{"compound": "LiCaP", "space_group": "P-62m", "system": "-1% biaxial strain in the (0001) plane", "method": "DFT (PBEsol)", "remark": "without LO-TO splitting", "top zone-centre optical mode [cm^-1]": 406}
{"compound": "In5Sb4As", "space_group": "R3m", "method": "PET-MAD-S 1.6 (machine-learned potential)", "remark": "without LO-TO splitting", "top zone-centre optical mode [cm^-1]": 210}
{"compound": "K2Se", "space_group": "P6_3/mmc", "system": "at 0.5 GPa", "method": "DFT (PBE)", "remark": "without LO-TO splitting", "top zone-centre optical mode [cm^-1]": 168}
{"compound": "CuNiCl4", "space_group": "Cmmm", "method": "DFT (PBE)", "remark": "without LO-TO splitting", "top zone-centre optical mode [cm^-1]": 278}